Q: What does HSE06+D3(BJ) give for an O dangling bond with a single Hf back neighbor near the interface of an amorphous HfO₂ film on monolayer WSe₂ (distance from interface 1 into the amorphous HfO₂: 1.3 Å) (remark: one site in one model; a metastable level; this method missed its lab check)?
A: The Fermi level at the +1/0 charge-state crossover, relative to the monolayer WSe₂ VBM is 0.34 eV, the transition level below conduction band of monolayer WSe2 (+1/0) is 1.41 eV, the thermodynamic charge-state transition energy (+1/0) measured from the valence band top of amorphous HfO₂ is 2.70 eV and the Ec − E(+1/0), amorphous HfO₂ is 2.85 eV.